First-principles data

We ran r2SCAN molecular dynamics on the S PKA in MoS2 (2H phase, Mo coordination 3, 150 atoms, 0 K, r2SCAN+rVV10 a and c, recoil ~3° from the direction of one bond, toward the neighbour, 3° from the nearest bond, polar angle 47° from c, impact parameter 0.1 Å relative to the Mo atom 2.4 Å ahead) (remark: not checked against measurements) and found that its excess energy of the relaxed damaged cell over the undamaged cell following a recoil of 24.8 eV is 6.05 eV.
We ran HISS on interstitial O near the interface of amorphous Al2O3 on amorphous InGa3Zn2O8 (2.4 Å into the amorphous Al2O3 from interface 1, bonded to 3 Al + 1 O at charge 0, bonded to 4 Al at charge -2) (remark: one site in one model; a metastable level in HSE06; the same calculation in HSE06 missed its lab check) and found that its 0/-1 CTL referenced to the VBM of amorphous InGa3Zn2O8 is 3.29 eV and its -1/-2 CTL referenced to the VBM of amorphous InGa3Zn2O8 is 2.62 eV.
We ran transition-state theory on HSE06-D3(BJ)//r2SCAN+rVV10 on the reaction Al-O-H* + SiCl4 → Al-O-SiCl3* + HCl (next cycle's ligand exchange; following O-H* + AlMe3 → O-AlMe2* + CH4 and then O-AlMe2* + H2O → O-AlMe(OH)* + CH4 and then O-AlMe(OH)* + H2O → O-Al(OH)2* + CH4; the grafted Al is bonded to one O and one OH of the surface) on α-cristobalite SiO2(101) surface with 4.9 single silanol groups/nm² (calculated in a cell of 1.63 square nanometers) (remark: r2SCAN+rVV10 missed its lab check on barriers; a barrierless path may exist; the starting surface has a lower form) and found that its log10 of the number of barrier crossings per second per free site from the gas at 1 Torr and 100 °C is 2.7, its log10 of the number of barrier crossings per second per free site from the gas at 1 Torr and 200 °C is 2.3, its log10 of the number of barrier crossings per second per free site from the gas at 1 Torr and 300 °C is 2.1, its log10 of the number of barrier crossings per second per free site from the gas at 1 Torr and 400 °C is 2.0, its log10 of the rate constant (s⁻¹) for reaction from the adsorbed state at 100 °C is 6.5 and its log10 of the rate constant (s⁻¹) for reaction from the adsorbed state at 200 °C is 7.5.
We ran LDA on monolayer Sn2SeTe in the SnS structure, Sn and Se on top, Sn and Te at the bottom (zero-polarization structure, full cell relaxation) (remark: not checked against measurements) and found that its energy relative to the polar phase is 8.26 meV per 4-atom cell.
When the gas-phase protolysis Ru(MeCp)2 + HCOOH → Ru(HCOO)(MeCp) + MeCpH (MeCpH: 1-methylcyclopentadiene) is calculated with PW6B95-D3(BJ)//ωB97X-D3(BJ) (remark: the same calculation in ωB97M-V missed its lab check on transition metals' reaction enthalpies), the reaction enthalpy ΔH_r (298 K) is 197.3 kJ mol⁻¹.
We ran r2SCAN+rVV10 on a bilayer of GaSe-type GaInS2 (S-In-Ga-S from the bottom) on GaSe in AbbA CbbC stacking (sites lettered from the bottom, anions in capitals, strained to a common lattice) (remark: not checked against measurements) and found that its energy vs. the AbbA BaaB stacking is 3.97 meV per unit cell, its van der Waals gap (distance between facing atomic planes) is 3.188 Å, its electrostatic potential offset between vacuum plateaus (top minus bottom) is 341.6 mV, its interlayer shear frequency ω_S in the rigid-layer model is 13.4 1/cm, its rigid-layer compressional mode frequency is 24.9 1/cm and its electron transfer between the layers (positive when the upper layer gains electrons) is 1.00 ×10¹² cm⁻².
We ran RPBE ΔSCF on r2SCAN+rVV10 geometries on an F atom (in F4W; bonded to W, and to Ti of the surface; one of 4 alike) of the adsorbed product of the step WF5* → WF4* + F* (earlier: WF6 dissociates at its bond to F) on bare TiN(100) (coverage 0.86 per nm²) (remark: not checked against measurements; the product may have lower forms) and found that its ΔBE(F 1s) vs. F bonded to W in WF6(g) (adsorbate-free surface work function Φ added) is -5.43 eV.
We ran r2SCAN+rVV10//rev-vdW-DF2 on the dissociation of adsorbed N2O into adsorbed N2 and O on the Ru(0001) surface precovered with 1.9 MeCp ligands per nm² (1.59 nm² of surface per periodic cell) (remark: the same calculation in rev-vdW-DF2 missed its lab check on clean surfaces' barriers; the clean surface's value is doubtful; the clean surface's cell may differ in width) and found that its transition-state destabilisation relative to the clean surface, both energies referenced to the gas (positive = less stable) is 0.05 eV.
When the fluorine-hydrogen pair (F_{O}–H_{i}) in tetragonal SnO (charge +2, atom: F with 4 Sn at 2.26 to 2.48 Å and 4 O at 2.51 to 2.72 Å, part of the defect) is calculated with r2SCAN ΔSCF (remark: such values missed their lab check, which had only other elements), the F 1s binding energy minus that of fluorine substituting for oxygen in charge state +1 is -0.10 eV, the initial-state F 1s binding-energy shift with respect to the F_O defect with charge +1 is -0.10 eV and the final-state relaxation contribution to the F 1s BE shift (reference: F on the O sublattice at charge +1) is 0.00 eV.
We ran PBEsol on HSE06 geometries on the silicon-nitrogen pair (Si_{Hf}–N_{i}) in monoclinic HfO2 [P2_1/c] (charge +2, spin 1/2, about C1 symmetry, nucleus: Hf with 7 O at 2.01 to 2.31 Å, 3.18 Å from the atom with the most spin) (remark: the isotropic part lacks core polarization) and found that its ¹⁷⁷Hf isotropic hyperfine parameter a_iso is 25.2 MHz and its ¹⁷⁷Hf dipolar HFC A_dip (A∥ = A_iso + 2A_dip) is 3.34 MHz.
When anatase TiO2 co-doped with 1 In and 1 V on Ti sites per 16 formula units (most favorable arrangement found, P1 symmetry, no external stress, a ≤ b in the ideal anatase frame) is calculated with LDA (remark: the same calculation in PBEsol on the r2SCAN+rVV10 structure missed its lab check), the aa component of the electronic dielectric tensor is 6.76, the relative permittivity at optical frequencies for E ∥ b is 6.61 and the ε_∞ along c is 6.19.
When an O atom (neighbours Ga at 1.83 Å (which has 3 O), In at 2.06 Å (6 O), In at 2.10 Å (5 O); 2.4 Å from the defect) at an O vacancy holding one H (charge -1; as H on metal; the missing O was bonded to 1 In and 3 Ga; nearest metals In at 1.5 Å, Ga at 1.7 Å, Ga at 2.1 Å, Ga at 2.7 Å and Ga at 3.0 Å) in amorphous ternary oxide containing indium and gallium in a mole ratio of 1 to 1 is calculated with LAK ΔSCF on r2SCAN geometries (remark: not checked against measurements; a learned potential made the glass; metals trap two of the electrons, and in HSE06 such forms are almost never as stable as charge +1; includes a lasting rearrangement of the glass; without the cell's charged background, about 0.2 eV higher per unit of positive charge), the ΔE_B(O 1s) with respect to the pristine-film O average is -0.20 eV.
We ran GGA-PBEsol on Pca2₁ HfO2 with Sc on 3.12% and P on 3.12% of the cation sites (zero stress, single Hf30ScPO64 SQS, single domain, axis 1 ∥ long axis, axis 3 ∥ P (fluorite reference)) (remark: not checked against measurements) and found that its d33 piezoelectric coefficient is -1.3 pm/V, its d31 piezoelectric coefficient is -3.7 pm/V, its d32 piezoelectric coefficient is -2.2 pm/V, its d15 piezoelectric coefficient is -2.8 pm/V, its d24 piezoelectric coefficient is 7.9 pm/V and its d33,f piezo coefficient of a clamped thin film (c-axis direction) is -3.26 pm/V.
We ran r2SCAN molecular dynamics on the recoil ejection of S from the surface of (111)-oriented copper with 9.1 × 10¹⁴ sulfur atoms/cm² added to its bare surface (0.66 nm² slab at 0 K, outermost S launched along the outward normal, 3 bonds to substrate Cu) (remark: this method missed its lab check on differences between elements' cohesive energies; from the kinematics of one elastic head-on hit from behind, so not a sputtering threshold) and found that its E_min for He ions to deliver the threshold recoil is 17.0 eV, its E_min for Ne ions to deliver the threshold recoil is 7.07 eV, its E_min for Ar ions to deliver the threshold recoil is 6.79 eV, its E_min for Kr ions to deliver the threshold recoil is 8.37 eV, its E_min for Xe ions to deliver the threshold recoil is 10.6 eV and its electron beam energy at the knock-on threshold is 90.0 keV.
When regular Si-O bond near the a-Hf0.5Zr0.5O2/a-SiO2 interface (1.5 Å into the amorphous SiO2 from interface 1, total charge 0, reaction: Si-O + H2 → Si-H + H-O) is calculated with RPBE + transition-state theory with a kT/h prefactor (remark: one path at one site in one model; not checked against measurements), the common logarithm of the forward rate coefficient in s⁻¹, with zero-point correction, at 125 °C is 6.5, the common logarithm of the forward rate coefficient in s⁻¹, with zero-point correction, at 400 °C is 9.4, the decadic logarithm of the ZPVE-corrected rate constant of the reverse reaction in s⁻¹ at 125 °C is 7.7 and the decadic logarithm of the ZPVE-corrected rate constant of the reverse reaction in s⁻¹ at 400 °C is 10.1.
We ran LAK on r2SCAN geometries on an O atom (bonded to 3 In and 1 Zn; 2.81 Å from the defect) at an O vacancy (charge +2; the missing O was bonded to 2 In, 1 Ga and 1 Zn; nearest metals In at 2.1 Å, Ga at 2.2 Å, In at 2.3 Å, Zn at 2.6 Å and In at 3.2 Å) in amorphous In-Ga-Zn oxide (In:Ga:Zn = 2:3:1) (remark: such values missed their lab check; a learned potential made the glass) and found that its ¹⁷O quadrupole coupling C_Q (eQV_zz/h) is 3.66 MHz.
When a gold-on-silicon substitution (AuSi) in 4H-SiC (4H polytype, charge -1, spin 1, on the hexagonal site of Si, about Cs symmetry, nucleus: Au with 4 C at 2.13 to 2.14 Å, part of the defect and with the most spin) is calculated with DD-PBE0 on HSE06 geometries (remark: the ground state is unsure), the Voronoi atomic spin population ρ is 0.447 electrons.
We ran transition-state theory with Eckart tunneling on ωB97M-V//ωB97X-D3(BJ) on the gas-phase protolysis Pt(CH3)2(cod) + H2O2 → Pt(CH3)(OOH)(cod) + CH4 (cod: 1,5-cyclooctadiene) (remark: this method missed its lab check on rates) and found that its base-10 logarithm of the high-pressure-limit probability of reaction per collision at 100 °C is -20.3, its base-10 logarithm of the high-pressure-limit probability of reaction per collision at 200 °C is -17.3, its base-10 logarithm of the high-pressure-limit probability of reaction per collision at 300 °C is -15.2 and its base-10 logarithm of the high-pressure-limit probability of reaction per collision at 400 °C is -13.7.
When surface Al(C2H5)3 splitting into Al(C2H5)2 and C2H5, all adsorbed, on Al/Rh-terminated RhAl(110) precovered with 5.9 Cl per nm² (1.01 nm² of surface per periodic cell) is calculated with harmonic transition-state theory on rev-vdW-DF2 (remark: this method missed its lab check on clean surfaces' barriers; the saddle has no imaginary mode on a rigid slab; the layer rearranges into a higher form than its reference, and a lower one may exist; any barrier to entering the layer is left out; may be too fast, as any rise to the separated fragments isn't counted), the log10 γ (reaction probability per gas-phase collision with the surface, no blocking by the layer, 300 °C) is -1.7.
We ran ωB97M-V/SMD//B3LYP-D4 on the Ge(SiH3)3-SiH3 cluster (model for SiGe) at the second transition state of aqueous Ge-Si bond cleavage by acid hydrolysis with H3O⁺ (3 further explicit waters, etchant at 1 mol/L, dissociative path; at this point: Ge-O forms) and found that its Wiberg bond index of the Ge–Si bond to the leaving group is 0.10, its IAO charge on the central Ge atom is 0.22 e, its IAO atomic charge on the departing Si atom is 0.70 e and its Ge-O Wiberg bond order (forming bond) is 0.13.
We ran PBE0-D3(BJ) on r2SCAN+rVV10 geometries on the reaction C=C + NH3 → C(NH2)-CH of one molecule with one C=C bond in hydrogenated a-C containing 36 atom % H (C96H54 supercell) (at one 1.35 Å bond picked for a low transition state and for a low product, with the attacked C bonded to 1 H and 2 C, and the double bond's other C to 1 H and 2 C at angles of 118° and 126° to the bond) (remark: the same calculation in r2SCAN+rVV10 missed its lab check on reaction energies; the glass is a bond-switching model) and found that its product-state energy with the free molecule plus empty glass as the zero of energy (negative = more stable) is -1.09 eV.
We ran PW6B95-D3(BJ)//ωB97X-D3(BJ) on the gas-phase reaction MoH2Cp2 + SiCl(OSiH3)3 → MoHCp2Cl + SiH(OSiH3)3 (second reactant: a molecular model of a chloride; surface modeled: silica) (remark: not checked against measurements) and found that its reaction enthalpy ΔH_r (298 K) is 36.1 kJ mol⁻¹.
When the reaction Cu(CO)2* + Cl* → Cu vacancy + CuCl(CO)2(g) at a top Cu atom (originally bonded to 3 Cl) on CuCl(110) (1.60 nm² cell) is calculated with r2SCAN+rVV10 (remark: not checked against measurements; a state may be metastable; the whole slab distorted, so it may not be the real surface), the etch product desorption energy is 1.80 eV.
When atomic S on the Si-terminated MnP-type RhSi(011) surface (axes b < a < c, 1.3 S atoms/nm², most stable site) is calculated with rev-vdW-DF2, the h_S above the clean-surface top atomic plane is 1.29 Å, the shortest d(S–Si) is 2.16 Å, the shortest d(S–Rh) is 2.43 Å and the atoms-in-molecules (AIM) charge of sulfur is -0.75 e.
We ran ωB97M-V/SMD//B3LYP-D4 on Si–N bond cleavage in SiF3-NHSiH3 (silicon nitride cluster model) via acid hydrolysis with aqueous H3O⁺ (1 extra explicit H2O, 1 M etchant, associative mechanism) (remark: this method missed its lab check; with so few waters the separated reactants lie too high, so the etchant seems too reactive) and found that its electronic energy of the entrance-channel complex relative to the separated-reactant asymptote is -11.4 kJ mol⁻¹, its electronic energy ΔE of the first TS (formation of the silicon-oxygen bond) with the isolated reactants as zero is 8.3 kJ mol⁻¹, its ΔE_el (separated reactants → INT1 adduct) is -53.9 kJ mol⁻¹, its relative electronic energy of TS2 (H transfer, separated reactants as zero) is -29.1 kJ mol⁻¹, its electronic energy of the adduct intermediate IM2 with respect to the separated reactants is -55.7 kJ mol⁻¹ and its electronic energy of the third TS with respect to the isolated reactants, Si-N bond cleavage coupled with transfer of 2 H is -15.9 kJ mol⁻¹.
We ran r2SCAN+rVV10 on a self-supporting (101)-cut sheet of tetragonal anatase (I41/amd) TiO2 made up of 6 layers of cations (Zn-doped on Ti sites in a 2×1 cell, 1 Zn and 1 O vacancy per 39 Å² cell, bare, dopants in the outermost cation layer) (remark: not checked against measurements) and found that its solution energy (taking up wurtzite ZnO and giving off rutile TiO2) is 0.732 eV per Zn and its Δ(E_vac,near − E_vac,far) on doping (faces near to and far from the dopants) is -0.16 eV.
We ran RPBE//r2SCAN+rVV10 on the reaction Zr* + 4 F* + 3 H2O(g) → Zr vacancy + ZrF(OH)3(g) + 3 HF(g) at a top Zr atom (originally bonded to 6 F) on β-phase ZrF4(100) (simulation cell with a 1.54 nm² cross-section parallel to the surface) (remark: r2SCAN+rVV10 missed its lab check on which materials etch) and found that its ΔE_rxn per atom removed (overall reaction) is 2.45 eV.
When cyclo-CCH(O)CH2CH2CHCHCH2CH2 adsorbed on Rh(100) is calculated with optB88-vdW//rev-vdW-DF2 (remark: the same calculation in rev-vdW-DF2 missed its lab check), the reaction energy to form it from the gases H2O, CH4 and H2 is 6.27 eV.
When the gas-phase dissociative electron attachment e⁻ + Ru(vtms)(CO)3 → Ru(CO)3⁻ + SiMe3(vinyl) (vtms: vinyltrimethylsilane) is calculated with ωB97M-V//ωB97X-D3(BJ) (remark: not checked against measurements), the thermochemical threshold at 0 K is 0.15 eV.
When an As vacancy near the interface of Al2O3 on In-terminated InAs(001) (5.1 Å into the InAs from interface 1, the upper cation-terminated (001) face of InAs against Al2O3, at a site bonded to 4 In) is calculated with HSE (remark: one site in one model), the total spin magnetic moment (q = 0) is 1 μB, the shortest In–In internuclear distance across the vacancy with defect charge q = 0 is 3.16 Å and the maximum Hirshfeld spin moment on a single atom (In), charge state 0 is 0.34 μB.
When gaseous VBr3 (name: vanadium tribromide) is calculated with G0W0@ωB97X-D3(BJ)//ωB97X-D3(BJ) (remark: not checked against measurements), the binding energy of occupied level 7, counted from the highest, with levels of like energy grouped is 11.7 eV, the binding energy of occupied level 8, counted from the highest, with levels of like energy grouped is 11.8 eV, the binding energy of occupied level 9, counted from the highest, with levels of like energy grouped is 12.0 eV, the binding energy of occupied level 10, counted from the highest, with levels of like energy grouped is 12.3 eV, the binding energy of occupied level 11, counted from the highest, with levels of like energy grouped is 12.4 eV and the binding energy of occupied level 12, counted from the highest, with levels of like energy grouped is 12.5 eV.
When AlH(CH3)2 on chlorine-covered, Al-terminated θ-CuAl2(001) (Cl coverage 9.6 nm⁻²) (1.46 nm² of surface per periodic cell) is calculated with optB88-vdW//rev-vdW-DF2 (remark: the same calculation in rev-vdW-DF2 missed its lab check on clean surfaces; the surface itself rearranges; the layer rearranges into a higher form than its reference, and a lower one may exist; the layer has a lower arrangement that the search missed; may include a further rebuilding of the surface), the binding energy to the surface (negative if bound) is -1.50 eV.